Calculated properties

In2SeS, sheet, two layers, turned 180°, Se over a hollow / hybrid DFT (HSE06) / calculated smallest direct gap: 2.000 eV
Y2TaNbO8 (yttrium tantalum niobium oxide) (P-4m2, #115), 1/1 superlattice / DFT (PBEsol) / calculated density: 5.532 g/cm3 / average distance from each atom to its closest neighbor: 2.007 Å / unit-cell edge length a: 3.988 Å / unit-cell edge length c: 10.94 Å / average distance from Nb to its 6 nearest neighbors: 1.993 Å / average distance from Ta to its 6 nearest neighbors: 1.998 Å